r2SCAN with HSE06 band edges + a polaron self-interaction correction gives La on Al's site in InAl3As4 [P-43m] (an ordered alloy) (remark: not converged with the cell's size; less sure for a partly filled d or f shell; may be too deep) a (1+/0) CTL above the VBM of 0.12 eV and a (1+/0) CTL below the CBM of 2.03 eV.